Formula	Space group	Method	Rigidity modulus [GPa]	E [GPa]
Sr3Au3Al2	Cmcm, orthorhombic	r2SCAN	18	47
Nb4MoSn2Si	I4/mcm, tetragonal	r2SCAN	86	223
A15 Nb3Ir	-	r2SCAN+rVV10	114	294
Ca3In2Cl8	C2/m	r2SCAN+rVV10	4	12
YScSi2O7	C2, monoclinic	r2SCAN	68	178
In2Te2S	Cc, monoclinic	r2SCAN+rVV10	15	37
V16OSe15	Fmm2	r2SCAN	52	131
Zn4SeS3	I-42m, tetragonal	r2SCAN+rVV10	34	89
Zr3Sn	I-4	r2SCAN	38	102
CaBiVO5	Pbca, orthorhombic	r2SCAN+U	38	98
Mo3Cr3C	Fd-3m, cubic	PBEsol	106	283
Fe2WO6	P42/mnm, tetragonal	r2SCAN+U	101	262
Y2TiN3	P-3m1, trigonal	r2SCAN	140	340
α-ThSi2-type lanthanum disilicide	-	r2SCAN	42	107
Li2Mg3Cl8	C2/m, monoclinic	r2SCAN+rVV10	14	37
antiperovskite Co3ZnC	-	r2SCAN	93	243
CaFe2P2	I4/mmm	r2SCAN	40	99
Hf2BiN	P63/mmc, hexagonal	r2SCAN	56	149
Ca4N2S	Pnma, orthorhombic	r2SCAN	46	114
SrMn2As2	I4/mmm, tetragonal	r2SCAN	22	58
Tb2NiRh2	Cmce, orthorhombic	PBEsol	36	98
Sr4SnN4	P-1, triclinic	r2SCAN+rVV10	34	88
Zr4SiN2	Cmcm, orthorhombic	r2SCAN	102	258
CdZrTeO6	P312, trigonal	r2SCAN+rVV10	47	126